Crystal; Space group; System; Theory; Remark; Result
isolated Mo adatom on Ir(111) covered with 0.25 ML of S; -; -; RPBE; "the same calculation in r2SCAN+rVV10 missed its lab check on metal adatoms; the adatom is metastable, as it's lower once it enters or rearranges the surface; the added element's arrangement is assumed"; energy of adsorption from the free atom (negative for stable adsorption) -4.287 eV
bixbyite indium oxide; -; Os_In, defect charge +3, spin quantum number 1, In lattice site coordinated to 6 O, ⟨d⟩ = 2.19 Å, point symmetry approx. C2; PBEsol on HSE06 geometries; -; "N↑ − N↓ summed over all In atoms 0.08 electrons; N↑ − N↓ summed over all O atoms 0.79 electrons; N↑ − N↓ summed over all Os atoms 1.13 electrons"
amorphous 10:1:1 indium-gallium-zinc oxide; -; "O atom (bonded to 2 In and 1 Ga; 3.88 Å from the defect) at interstitial H (charge +1; as a hydroxyl; nearest metals In at 2.5 Å, In at 2.6 Å, In at 2.6 Å, In at 2.7 Å and In at 3.2 Å)"; DFT-r2SCAN; "such values missed their lab check; a learned potential made the glass"; "¹⁷O QCC (C_Q) 4.11 MHz; quadrupole asymmetry parameter η 0.57"
the reaction Cu(P(CH3)3)(acac)(g) + 3/2 [Al(N(CH3)2)3]2(g) → CuAl2(s) + Al(N(CH3)2)2(acac)(g) + P(CH3)3(g) + 7/2 HN(CH3)2(g) + 7/2 CH3NCH2(g); -; acac: acetylacetonate; ωB97M-V with measured sublimation enthalpies and rev-vdW-DF2's formation energy of the solid; this method missed its lab check; ΔH_r at 298 K 6.56 eV
Si_Ga substitutional defect near the SiO2/GaN interface, polar-face model; -; d = 3.3 Å into GaN, interface 1: Ga-polar GaN(0001)/SiO2; DFT-r2SCAN; "one site in one model; one charge is only metastable; the same calculation in HSE06 missed its lab check"; 0/-1 trap level above the GaN valence band edge 2.98 eV
H interstitial in amorphous In-Si-Zn-O (In:Si:Zn = 3:1:2); -; mean over samples, E_F = E_CBM, vs. ½H2; DFT-r2SCAN; "a learned potential made the glass; the activation energy is too high, to judge by measurements on In-Ga-Zn oxides"; E_f + E_m (lowest formation energy, long-range migration barrier), q = +1 0.07 eV
InP (indium phosphide); -; Si_In-V_In associate, charge -1, spin 1/2, about C1 symmetry, nucleus: P with 4 In at 2.56 to 2.57 Å, 4.09 Å from the atom with the most spin; DFT-HSE06; the isotropic part lacks core polarization; "eigenvalue of A(³¹P) closest to zero 16.2 MHz; ³¹P principal hyperfine coupling constant (intermediate in magnitude) 16.8 MHz; largest-magnitude eigenvalue of A(³¹P) 62.2 MHz"
HfSiO4 (hafnium silicate); I4_1/amd; Ti_Hf-H_i associate, global-minimum configuration found for each charge state; DFT-r2SCAN; not checked against measurements; "minimum principal component of the elastic dipole tensor, charge state +1, Fermi level at the valence band maximum (positive for expansion) -9.7 eV; intermediate principal component of the defect elastic dipole in charge state +1, Fermi energy at the valence-band maximum, positive for a defect that expands the host -5.2 eV; P_1 in the +1 charge state for E_F = E_v (elastic dipole principal values ordered P_1 ≥ P_2 ≥ P_3, positive for dilatation of the crystal) -1.6 eV"
amorphous 1:1:4 indium-gallium-zinc oxide; -; In atom (bonded to 5 O at 2.06 to 2.27 Å), no defects, quench #6; DFT-r2SCAN; "such values missed their lab check, which had only other elements; a learned potential made the glass"; "QCC C_Q for In-115 -307 MHz; quadrupole asymmetry parameter η 0.40"
Ge on Ga's site with added H near the interface of Al2O3 on GaN(0001); -; d = 3.5 Å into GaN, interface 1: Ga-polar GaN(0001)/Al2O3; DFT-HSE06; "one site in one model; one charge is only metastable; the passivant doesn't stay bonded at the defect; its depth differs with its charge; this method missed its lab check"; +2/+1 trap level above the GaN valence band edge 4.38 eV
vacancy-compensated Nd-doped Pca2₁ HfO2, Nd on 6.25% of cation sites and vacancies on 1.56% of O sites; -; (111)-oriented film at 0% epitaxial strain, biaxial, one Hf30Nd2O63 special quasirandom structure, uniform switching through the Pbcm phase, oxygen ions passing through the cation planes; DFT-PBEsol; "the same calculation in r2SCAN+rVV10 missed its lab check; real films switch at far lower fields"; "homogeneous-switching coercive field from the path's steepest slope, forward 18.6 MV/cm; intrinsic coercive field for backward switching, from the steepest slope of the energy path 18.1 MV/cm"
free-standing HfO2 slab (parent phase: monoclinic P21/c, orientation: (101), cation layers: 3); -; no adsorbates; HSE06 on r²SCAN+rVV10 geometries; "not checked against measurements; the film left that phase as it relaxed, and what it became depends on the search"; "surface excess energy per unit area relative to the parent crystal, averaged over both sides 1.154 J/m2; energy with respect to the bulk monoclinic (P21/c) phase 980.2 meV per cation"
Zr(CH3C(CH2)CH3)I3 adsorbed on Al-terminated D023-ZrAl3(110); -; -; RPBE//rev-vdW-DF2; the same calculation in rev-vdW-DF2 missed its lab check; formation energy ΔE_f with respect to solid zirconium and gaseous CH4, HI and H2 -1.12 eV
[Bi(NO3)(OH)(H2O)5]⁺ dissolved in water; -; "distorted pentagonal bipyramidal, singlet, ligand bound by 1 O; ligand, in any protonation state: nitrate"; ωB97M-V/SMD//B3LYP-D4 with no outer waters; -; "Wiberg bond index (WBI) for Bi–O(ligand) 0.07; WBI of the Bi–O(hydroxide) bond 0.71; lowest Bi–O(H2O) WBI 0.21; maximum bismuth–water bond order (Wiberg) 0.26"
wet-etch intermediate for aqueous cleavage of the Si-O bond in Si(GeH3)3-OH, a cluster model of SiGe, by water; -; "3 further explicit waters, in pure water, associative path; at this point: adduct"; ωB97M-V/SMD//B3LYP-D4; -; "Si-O WBO (bond to leaving group) 0.47; net atomic charge of the silicon centre from intrinsic atomic orbitals 0.89 e; IAO atomic charge on the departing O atom -0.85 e"
dissociation of adsorbed RhH(PF3)4 into adsorbed Rh(PF3)4 and H on NH-precovered Rh(111) (5.7 NH per nm²); -; periodic surface cell of 1.57 square nanometres; harmonic transition-state theory on RPBE//rev-vdW-DF2; "an adsorbed state may be short-lived; may be too fast, as any rise to the separated fragments isn't counted; the reactant is unbound in this method, so this means little"; "decadic logarithm of the forward rate coefficient in s⁻¹ at 200 °C 11.9; decadic logarithm of the forward rate coefficient in s⁻¹ at 300 °C 12.1; decadic logarithm of the forward rate coefficient in s⁻¹ at 400 °C 12.3"
splitting of adsorbed CO into C and O adatoms on Hf/N-terminated HfN(100); -; -; harmonic transition-state theory on RPBE//rev-vdW-DF2; the barrier may be too low, as DFT didn't follow the whole path; "decadic logarithm of the forward rate coefficient in s⁻¹ at 200 °C -1.4; decadic logarithm of the forward rate coefficient in s⁻¹ at 300 °C 0.9; decadic logarithm of the forward rate coefficient in s⁻¹ at 400 °C 2.4; log10 of the reverse rate coefficient in s⁻¹ per surface site at 300 °C, for unit coverages of the reacting species 0.6; log₁₀ of the surface reaction probability per collision from the gas phase at 300 °C -7.6"
a free-standing (001) film of 6 cation layers cut from monoclinic (P21/c) HfO2; -; 2×1 cell, bare, doped with 1 Ba for Hf and 1 O vacancy per 53 Å² cell, dopants in the outermost cation layer; r²SCAN+rVV10; "not checked against measurements; includes a lasting rearrangement of the host"; "layer-resolved mean bond-vector change on doping, cation layer 1 from the dopant side 0.73 Å; layer-resolved mean bond-vector change on doping, cation layer 2 from the dopant side 0.18 Å; layer-resolved mean bond-vector change on doping, cation layer 3 from the dopant side 0.07 Å; layer-resolved mean bond-vector change on doping, cation layer 4 from the dopant side 0.03 Å; layer-resolved mean bond-vector change on doping, cation layer 5 from the dopant side 0.02 Å; layer-resolved mean bond-vector change on doping, cation layer 6 from the dopant side 0.01 Å"
amorphous Ga-Zn-O with Ga:Zn = 1:2; -; Ga atom (bonded to 4 O at 1.82 to 1.88 Å), no defects, quench #3; DFT-r2SCAN; "such values missed their lab check; a learned potential made the glass; the sign means little, as η is near 1"; "NQCC C_Q for Ga-71 -15.4 MHz; quadrupole asymmetry parameter η 0.96"
amorphous In-Ga-Zn oxide (In:Ga:Zn = 2:1:3); -; "Zn atom (bonded to 4 O; 3.80 Å from the defect) at two interstitial H from a split H2 (charge 0; as one H on metal and a hydroxyl; the metals nearest to either H are Zn at 1.7 Å, Zn at 1.8 Å, Zn at 2.2 Å, In at 2.6 Å and In at 2.8 Å)"; DFT-r2SCAN; "not checked against measurements; a learned potential made the glass; with the core hole its sign may differ"; "Zn 1s binding energy shift in the initial-state approximation, relative to the Zn mean in the pristine film 0.10 eV; Zn 1s BE shift (initial state only, same atom, defective minus pristine) -0.01 eV"
α-cristobalite SiO2(101) at a single-silanol coverage of 4.9 groups/nm²; -; "etch step (*O)SiF3 + HF(g) + MeOH(g) → *OH + CH3OH(g) + SiF4(g) (HF breaking the last Si-O back bond, with MeOH as the proton's relay; once the site has reacted with 2 HF), lateral cell size: 1.63 nm²"; RPBE//r²SCAN+rVV10; not checked against measurements; "total binding energy of the two coadsorbed reactants relative to the free molecules and surface (negative if bound) -0.32 eV; energy of the separated products relative to the separated reactants -0.46 eV; ΔE_r for the most favorable site identified (isolated reactants → isolated products) -0.53 eV; ΔE (separated reactants → adsorbed products) -0.55 eV; E_des (both gaseous products together) 0.10 eV"
fluorinated (-111)-oriented slab of monoclinic HfO2 with 18.3 × 10¹⁴ fluorine atoms per cm²; -; "reaction Hf* + 4 F* + 2 NH3(g) → Hf vacancy + HfF2(NH2)2(g) + 2 HF(g) at a top Hf atom (originally bonded to 6 F; already out on the surface, 6.3 Å from its lattice site), rebuilt surface, 1.31 nm² simulation cell"; rev-vdW-DF2//r²SCAN+rVV10; "r2SCAN+rVV10 missed its lab check on which materials etch; the surface has many rebuilt forms, and lower ones may exist; the surface is metastable, as it has a lower form"; energy of the overall reaction per atom removed 4.34 eV
cation-codoped polar orthorhombic ZrO2 containing Si (3.12% of cation sites) and Sn (3.12% of cation sites); -; cell and ions relaxed to zero stress, single Zr30SiSnO64 SQS cell, single-domain state, 1 along the long axis, 3 along P measured from the fluorite phase; DFT-r2SCAN; not checked against measurements; "piezoelectric coefficient e33 -1.94 C/m²; piezoelectric coefficient e31 -2.58 C/m²; piezoelectric coefficient e32 -2.16 C/m²; piezoelectric coefficient e15 -0.44 C/m²; piezoelectric coefficient e24 0.85 C/m²"
the reactant complex of the gas-phase oxidative addition CoH(PF3)3 + NH3 → CoH2(NH2)(PF3)3; -; singlet; ωB97M-V//ωB97X-D3(BJ); not checked against measurements; enthalpy change from the free reactants at 298 K -139.1 kJ mol⁻¹
amorphous In-Ga-O with In:Ga = 1:5; -; "Ga atom (with a share of the trapped electrons; neighbours O at 1.85, 1.89 and 1.91 Å; nearest metal Ga at 2.39 Å; 1.63 Å from the defect) at an O vacancy holding one H (charge -1; as H on metal; the missing O was bonded to 1 In and 2 Ga; nearest metals Ga at 1.4 Å, Ga at 1.6 Å, In at 2.4 Å, Ga at 2.9 Å and Ga at 3.4 Å)"; LAK ΔSCF on r²SCAN geometries; "not checked against measurements; a learned potential made the glass; metals trap two of the electrons, and in HSE06 such forms are almost never as stable as charge +1; without the cell's charged background, about 0.2 eV higher per unit of positive charge"; Ga 2p core-level binding energy shift relative to the Ga average in the defect-free film -0.71 eV
AbA–BcB–CaC–BcB–AbA–BcB-stacked 6-layer WSe2 slab; -; stacking order: bottom → top, anions: uppercase; optB86b-vdW; not checked against measurements; calculated energy gap 1.05 eV
bare Cu(111) surface; -; "surface Cu atom (bonded to 9 Cu, and to Ga of the adsorbate; level with the adsorbate-free surface's top heavy atom; one of 3 alike) beside reacted GaBr3 (split into BrGa (on Cu) and 2 × Br (on Cu)), adsorption density 1.14 nm⁻²"; PBEsol ΔSCF on r²SCAN+rVV10 geometries; "its lab check passed, but had no case like this; other products may be lower"; "Cu 2p3/2 binding energy (referenced to the Fermi level, calibrated to one measured line) 932.94 eV; E_B(Cu 2p3/2) − E_B(substrate Cu 2p3/2) 0.13 eV"
gaseous NbCl5(OH2); -; name: aquapentachloroniobium; G0W0@ωB97X-D3(BJ)//ωB97X-D3(BJ); not checked against measurements; "ionisation energy of occupied level 1, counted from the highest, degenerate levels grouped 10.7 eV; ionisation energy of occupied level 2, counted from the highest, degenerate levels grouped 11.4 eV; ionisation energy of occupied level 3, counted from the highest, degenerate levels grouped 11.7 eV; ionisation energy of occupied level 4, counted from the highest, degenerate levels grouped 12.1 eV; ionisation energy of occupied level 5, counted from the highest, degenerate levels grouped 12.6 eV; ionisation energy of occupied level 6, counted from the highest, degenerate levels grouped 12.8 eV"
gas-phase conversion of RhH(CO)4 to Rh(CH3CH2O)(CO)4 via protonolysis by CH3CH2OH with release of H2; -; -; ωB97M-V//ωB97X-D3(BJ); this method missed its lab check on transition metals' reaction enthalpies; "ΔH of reaction at 298 K 100.0 kJ mol⁻¹; reaction Gibbs free energy (T = 100 °C, p = 1 bar) 115.2 kJ mol⁻¹; reaction Gibbs free energy (T = 200 °C, p = 1 bar) 119.7 kJ mol⁻¹; reaction Gibbs free energy (T = 300 °C, p = 1 bar) 124.0 kJ mol⁻¹; reaction Gibbs free energy (T = 400 °C, p = 1 bar) 128.2 kJ mol⁻¹"
C (carbon); Fd-3m; Se_C, charge state +1, 1 unpaired electron, free-carrier scattering neglected, defect concentration 1 × 10²⁰ cm⁻³; r²SCAN + T-matrix and Boltzmann transport; "this method missed its lab check on dopants that give free carriers; leaves out scattering by the defect's spin or reorientation"; "average inverse relaxation time for phonon-defect scattering at 4 THz (mass term only) 1.9 ns⁻¹; average inverse relaxation time for phonon-defect scattering at 6 THz (mass term only) 18 ns⁻¹; average inverse relaxation time for phonon-defect scattering at 8 THz (mass term only) 200 ns⁻¹; average inverse relaxation time for phonon-defect scattering at 12 THz (mass term only) 200 ns⁻¹; average inverse relaxation time for phonon-defect scattering at 16 THz (mass term only) 71 ns⁻¹; average inverse relaxation time for phonon-defect scattering at 24 THz (mass term only) 75 ns⁻¹"
germanium (space group Fd-3m) substitutionally doped with magnesium to 6.8×10²⁰ atoms/cm³ (1.56 atomic percent); -; neutral dopants in a periodic supercell, undoped r2SCAN lattice parameters, without SOC, CBM taken at L; HSE06 on r²SCAN geometries; "this method missed its lab check; the band is ill-defined at some k-points; the Fermi level is uncertain"; blue shift of the absorption edge 0.620 eV
Ni2Si (dinickel silicide); Pnma; Os_Si; optB86b-vdW on r²SCAN geometries; not checked against measurements; Os impurity formation energy, referenced to bulk Os and bulk Si 3.40 eV